DFT results

Calculations on ZnPd2Ti (P4/mmm) ((001) in-plane biaxial strain of +3%) with RPBE yield a mean atomic volume of 16.3 Å^3/atom.
Calculations on MgTi (Pm-3m) with EAM (force field) yield a mean atomic volume of 19.6 Å^3/atom.